Simulation summary

crystal & symmetry & method & d ln μ/d ln V of the magnetic moment μ & modulus of hydrostatic compression [GPa] \\
\hline
Fe3Mg3O8 & R-3m & r2SCAN+U & 0.23 & 168 \\